We ran HSE06 on F incorporated on the C sublattice neighboring a Si vacancy (FC–VSi) in 4H-carborundum (4H polytype, charge 0, spin 1/2, on the hexagonal site of C and the quasi-cubic site of Si, about C1 symmetry, nucleus: C with 3 Si at 1.78 to 1.80 Å, 3.34 Å from the atom with the most spin) and found that its smallest-magnitude principal component of the carbon-13 HFC tensor is 23.5 MHz, its ¹³C hyperfine tensor eigenvalue with the second-largest absolute value is 23.6 MHz, its ¹³C hyperfine tensor eigenvalue with the largest absolute value is 67.5 MHz and its part of the ¹³C hyperfine constant a_iso due to core-electron spin polarization is -16.5 MHz.
When a free-standing (-111) film of 6 cation layers cut from monoclinic (P21/c) ZrO2 (bare, doped with 2 La for Zr and 1 O vacancy per 44 Å² cell, dopants in the outermost cation layer) is calculated with one-shot HSE06 on r2SCAN+rVV10 orbitals and geometries (remark: not checked against measurements; the k-mesh can miss a band edge), the IE (dopant-side face) is 6.10 eV, the ionization energy (IE) on the side opposite the dopants is 7.60 eV, the dopant-side electron affinity is 1.04 eV, the electron affinity (EA) at the face farther from the dopants is 2.54 eV and the calculated E_g (counting any surface states) is 5.1 eV.
We ran TASK on a near-interface Si dangling bond with three Si neighbours in ZrO2/SiO2/Si(001) (in the silicon, 0.6 Å away from interface 1 with SiO2, top (001) face) (remark: one site in one model; the same calculation in HSE06 failed its lab check) and found that its effective electron correlation energy, U_eff, of the defect in charge state 0 is 0.84 eV.
When the reaction O-H* + Si2H6 → O-SiH2(SiH3)* + H2 on amorphous SiO2 with a methylated surface, used as a model of SiOCH, having 2.8 Si-CH3 and 1.4 OH per square nanometer (1.45 nm² surface unit cell) is calculated with r2SCAN+rVV10 (remark: one patch of a glass that a learned potential made; the slab may have a lower form), the H-H separation at the saddle point (bond formed in the reaction) is 1.19 angstrom, the Si–O separation at the saddle point for the bond that forms is 1.88 angstrom, the d_TS(O–H) of the bond cleaved in the reaction is 1.10 angstrom, the d_TS(Si–H) of the bond cleaved in the reaction is 1.72 angstrom, the lower bound on ν_imag of the transition state is 1088 cm^-1 and the ΔE_ZPE of the transition state with respect to the isolated reactants is -0.06 eV.
We ran HSE06+rVV10 on r2SCAN+rVV10 geometries on a single Cu atom on free-standing graphene with a V_C monovacancy, 4% biaxial tensile strain (remark: not checked against measurements; leaving the opening costs more) and found that its through-sheet diffusion barrier from where the atom lands is 0.55 eV.
When a Cl atom (in Cl3Hf; bonded to Hf, and to Al of the surface; Cl-Hf 2.67 Å, Cl-surface Al 2.30 Å) of the adsorbed product of the step HfCl4 → HfCl3* + Cl* on clean α-Al2O3(0001) surface (θ = 0.73 nm⁻²) is calculated with r2SCAN+rVV10 (remark: the product may have lower forms), the z − z(top heavy atom of the adsorbate-free surface) is 2.4 angstrom.
We ran ωB97M-V//ωB97X-D3(BJ) on gas-phase elimination of atomic hydrogen from CF3CH2CH3⁺ yielding CH3CHCF3⁺ (parent molecule: 1,1,1-trifluoropropane) (remark: not checked against measurements) and found that its dissociation energy D_0 is 1.52 eV.
We ran harmonic transition-state theory on rev-vdW-DF2 on the reaction NH3* + O* → NH2* + OH* on Si-terminated NbSi2(10-12) (remark: this method missed its lab check on barriers; the surface itself rearranges; the barrier may be too low, as DFT didn't follow the whole path) and found that its log10(k_f/s⁻¹) at 200 °C, per site at unit coverages is 6.3, its log10(k_f/s⁻¹) at 300 °C, per site at unit coverages is 7.3 and its log10(k_f/s⁻¹) at 400 °C, per site at unit coverages is 8.0.